When bis(cyclopentadienyl)ruthenium adsorbed on a full inhibitor layer of acetic acid (bound by AcOH + OH* → C2H3O2* + H2O; 0.7 per nm²) on methylated amorphous SiO2 (a model of SiOCH), with 2.8 Si-CH3 and 1.4 OH per nm² (1.45 nm² cell) is calculated with r2SCAN+rVV10 (remark: not checked against measurements; one patch of a glass that a learned potential made; the slab may have a lower form), the molecular adsorption energy (negative if bound) is -0.57 eV.
We ran LAK on r2SCAN geometries on an O atom (bonded to 1 In, 1 Ga and 1 Zn; 3.12 Å from the defect) at an O vacancy holding one H (charge +1; as H on metal; the missing O was bonded to 2 Ga and 1 Zn; nearest metals Ga at 1.8 Å, Ga at 1.9 Å, Zn at 2.6 Å, Zn at 3.0 Å and Zn at 3.2 Å) in InGaZnO$_4$ in a low-density amorphous state at 5.24 g/cm³ (remark: such values missed their lab check; a learned potential made the glass) and found that its quadrupole coupling C_Q of ¹⁷O is 4.92 MHz.
We ran PBEsol on BaAu$_2$In$_2$ [Pnma, No. 62] (r2SCAN structure, axes b < a < c) and found that its mean Fermi velocity is 4.99 ×10⁵ m/s.
When the gas-phase reaction GeMe3(tBu) → GeHMe3 + Me2C=CH2 is calculated with r2SCAN-D4//PBE0-D3(BJ) (remark: not checked against measurements), the activation enthalpy at 298 K (one step) is 375.5 kJ/mol.
We ran PW6B95-D3(BJ)//ωB97X-D3(BJ) on an intermediate of the gas-phase reaction Al(CH3CH(CH3)O)(CH3)2 + cyclo[OSiH2OSiH2OSiH2OSiH2] → Al(OSiH2OSiH2OSiH2OSiH2OCH(CH3)2)(CH3)2 (singlet, with both the old and the new bonds; second reactant: a molecular model of a siloxane ring of four Si; surface modeled: silica) (remark: not checked against measurements) and found that its enthalpy at 298 K relative to the separated reactants is -100.9 kJ/mol.
We ran PBEsol on the band of the C-C stretch of CH3 bonded to C (mixed with the rock of CH3 bonded to C; skeletal bend at S bonded to C and three Mo; one mode per cell) at the reacting site after the step EtSH → SEt* + H* (EtSH dissociates at a bond to H) on Mo(110) (clean) (1.1 nm² cell) (remark: the product may have lower forms) and found that its mean length of the stretching bonds is 1.508 Å.
When a Si dangling bond (backed by three Si) (charge 0; spin moment 1 μB; 1.4 Å into the Si from the interface; nearest its centre are Si at 0.0 Å, Si at 2.3 Å and Si at 2.3 Å) in a stack of nitrided SiO$_2$ on (001) silicon is calculated with PBEsol on HSE06 geometries (remark: atoms' shifts narrowly missed their lab check; one small model of the interface), the initial-state Si 2p binding-energy shift caused by the defect (one atom 0.0 Å from the defect's centre) is 0.19 eV, the initial-state Si 2p binding-energy shift caused by the defect (mean over 2 atoms 2.3 Å from the defect's centre) is 0.06 eV, the initial-state Si 2p binding-energy shift caused by the defect (one atom 2.4 Å from the defect's centre) is 0.00 eV, the initial-state Si 2p binding-energy shift caused by the defect (mean over 2 atoms 3.5 Å from the defect's centre) is 0.04 eV, the initial-state N 1s binding-energy shift caused by the defect (one atom 3.5 Å from the defect's centre) is -0.02 eV and the initial-state O 1s binding-energy shift caused by the defect (one atom 3.6 Å from the defect's centre) is -0.01 eV.
When the surface reaction H$_2$O(ads) + O(ads) → 2 OH(ads) on Al/Sc-terminated Al$_3$Sc(111) is calculated with optB88-vdW//rev-vdW-DF2 (remark: not checked against measurements), the reaction energy (each species adsorbed separately) is -0.05 eV.
We ran PBE0-D3(BJ) on the gas-phase reaction Al(N(CH3)2)2(MeCp) → Al(N(CH3)2)2 + MeCp (remark: not checked against measurements) and found that its reaction enthalpy at 298 K is 302.3 kJ/mol and its reaction entropy at 298 K and 1 bar is 204 J/(mol K).
When the reaction O-H* + Ru(tmm)(CO)3 → O-Ru(CO)3(tmm·H)* (Ru(tmm)(CO)3 = tricarbonyl(trimethylenemethane)ruthenium) at a full inhibitor layer of acetic acid (bound by AcOH + OH* → C2H3O2* + H2O; 5.4 per nm²), less one molecule per cell, on amorphous Al2O3 with 7.2 OH per nm² (1.11 nm² cell) is calculated with r2SCAN+rVV10 (remark: not checked against measurements; one patch of a glass that a learned potential made; the reference layer relaxed to a lower form; the slab has a lower form), the transition-state energy (relative to the separated reactants) is 1.38 eV, the activation barrier (from the adsorbed state) is 1.95 eV, the shift of the transition-state energy by the inhibitor (inhibited less uninhibited surface, each at its best site) is 0.91 eV and the reaction energy (from the separated reactants to the adsorbed products) is 0.85 eV.
We ran B2GP-PLYP-D3(BJ)//ωB97X-D3(BJ) on the gas-phase dissociative ionization e⁻ + AlCpMe2 → AlMe2 + Cp⁺ + 2 e⁻ (remark: not checked against measurements) and found that its thermochemical threshold energy at 0 K is 11.56 eV.
When P21/c ZrO$_2$ with 6.25% of the cations replaced by La, charge-balanced by O vacancies at 1.56% site concentration (clamped to the polar phase's (111) plane at 0% biaxial strain, in its own lowest orientation, one quasi-random Zr30La2O63 cell) is calculated with r2SCAN+rVV10 (remark: the monoclinic phase is strongly distorted), the effective coordination number of La is 6.2, the mean bond length of La is 2.369 Å, the effective coordination number of Zr is 6.5, the mean bond length of Zr is 2.129 Å, the effective coordination number of O is 3.3 and the mean bond length of O is 2.130 Å.